With HSE06 on r²SCAN geometries, we obtain for an O atom (bonded to 2 Ga and 1 Zn; 2.99 Å from the defect) at an O vacancy (charge +2; the missing O was bonded to 3 In and 1 Ga; nearest metals In at 2.4 Å, In at 2.6 Å, Ga at 2.7 Å, In at 3.0 Å and Zn at 3.6 Å) in low-density a-InGaZnO₄ model with ρ = 4.75 g·cm⁻³ (remark: such values missed their lab check; a learned potential made the glass; the structure isn't a minimum in HSE06; includes a lasting rearrangement of the glass) a NQCC C_Q for ¹⁷O of 4.89 MHz.
With LAK on r²SCAN geometries, we obtain for an O atom (bonded to 3 Ga at 1.87 to 1.90 Å) in amorphous InGaZnO_x (In/Ga/Zn molar ratio 1/3/2) (undefected host, quenched structure no. 7) (remark: such values missed their lab check; a learned potential made the glass) a NQCC C_Q for ¹⁷O of 5.80 MHz.
With HSE06 on r²SCAN geometries, we obtain for an O atom (bonded to 1 In, 1 Ga and 1 Zn; 3.20 Å from the defect) at interstitial H (charge +1; as a hydroxyl; nearest metals Zn at 2.4 Å, Zn at 2.5 Å, Zn at 2.6 Å, In at 2.8 Å and In at 3.6 Å) in amorphous In-Ga-Zn oxide (In:Ga:Zn = 4:2:3) (remark: such values missed their lab check; a learned potential made the glass; includes a lasting rearrangement of the glass) a NQCC C_Q for ¹⁷O of 3.74 MHz.
Calculations on an O atom (bonded to 2 In and 2 Ga; 3.44 Å from the defect) at interstitial H (charge +1; as a hydroxyl; nearest metals In at 2.6 Å, Ga at 2.8 Å, In at 2.8 Å, Ga at 3.0 Å and Ga at 3.0 Å) in a-InGaO (In:Ga = 1:1) with r2SCAN meta-GGA (remark: such values missed their lab check; a learned potential made the glass) yield a NQCC C_Q for ¹⁷O of 4.15 MHz and an electric-field-gradient (EFG) asymmetry η of 0.15.
Calculations on an O atom (bonded to 2 In, 1 Ga and 1 Zn; 2.85 Å from the defect) at interstitial H (charge -1; as H on metal; nearest metals Zn at 1.7 Å, In at 2.0 Å, In at 2.6 Å, Zn at 3.0 Å and Ga at 3.1 Å) in amorphous InGaZnO_x (In/Ga/Zn molar ratio 5/1/6) with HSE06 on r²SCAN geometries (remark: such values missed their lab check; a learned potential made the glass; usually not the lowest form at this charge) yield a NQCC C_Q for ¹⁷O of -2.88 MHz.
Calculations on an O atom (bonded to 3 In at 2.06 to 2.20 Å) in amorphous In-Ga-Zn oxide (In:Ga:Zn = 2:1:1) (defect-free, quenched sample 5) with r2SCAN meta-GGA (remark: such values missed their lab check; a learned potential made the glass) yield a NQCC C_Q for ¹⁷O of 3.66 MHz and an electric-field-gradient (EFG) asymmetry η of 0.67.
With r2SCAN meta-GGA, we obtain for an O atom (bonded to 1 In and 3 Ga at 1.90 to 2.29 Å) in amorphous In-Ga-Zn oxide (In:Ga:Zn = 2:2:1) (defect-free, quenched sample 5) (remark: such values missed their lab check; a learned potential made the glass) a NQCC C_Q for ¹⁷O of -1.49 MHz and an electric-field-gradient (EFG) asymmetry η of 0.29.
With r2SCAN meta-GGA, we obtain for an O atom (bonded to 4 Zn at 1.93 to 2.02 Å) in amorphous In-Ga-Zn oxide (In:Ga:Zn = 1:1:4) (defect-free, quenched sample 1) (remark: such values missed their lab check; a learned potential made the glass) a NQCC C_Q for ¹⁷O of -2.67 MHz and an electric-field-gradient (EFG) asymmetry η of 0.87.
With LAK on r²SCAN geometries, we obtain for an O atom (bonded to 1 Ga and 2 Zn; 2.01 Å from the defect) at interstitial H (charge -1; as a hydroxyl; nearest metals Zn at 2.4 Å, Zn at 2.4 Å, Zn at 2.5 Å, Ga at 2.8 Å and In at 3.0 Å) in amorphous In-Ga-Zn oxide (In:Ga:Zn = 1:1:2) (remark: such values missed their lab check; a learned potential made the glass; it may ionize in a larger cell; metals trap two of the electrons, and in HSE06 such forms are almost never as stable as charge +1) a NQCC C_Q for ¹⁷O of 3.97 MHz.
With r2SCAN meta-GGA, we obtain for an O atom (bonded to 3 Ga and 1 Zn; 3.22 Å from the defect) at interstitial H (charge -1; as a hydroxyl; nearest metals Ga at 2.5 Å, Ga at 2.6 Å, Ga at 2.6 Å, Ga at 2.6 Å and In at 2.6 Å) in amorphous InGaZnO_x (In/Ga/Zn molar ratio 1/2/1) (remark: such values missed their lab check; a learned potential made the glass; metals trap two of the electrons, and in HSE06 such forms are almost never as stable as charge +1) a NQCC C_Q for ¹⁷O of 2.61 MHz and an electric-field-gradient (EFG) asymmetry η of 0.33.
With LAK on r²SCAN geometries, we obtain for an O atom (bonded to 4 In; 3.34 Å from the defect) at an O vacancy holding one H (charge +1; as H on metal; the missing O was bonded to 2 In and 1 Ga; nearest metals In at 1.9 Å, In at 2.1 Å, Ga at 2.6 Å, Ga at 3.1 Å and Ga at 3.3 Å) in amorphous In-Ga oxide (In:Ga = 2:1) (remark: such values missed their lab check; a learned potential made the glass) a NQCC C_Q for ¹⁷O of -2.15 MHz.
Calculations on an O atom (bonded to 2 In and 1 Zn at 1.90 to 2.17 Å) in a-InZnO (In:Zn = 1:2) (undefected host, quenched structure no. 2) with LAK on r²SCAN geometries (remark: such values missed their lab check; a learned potential made the glass) yield a NQCC C_Q for ¹⁷O of 4.23 MHz.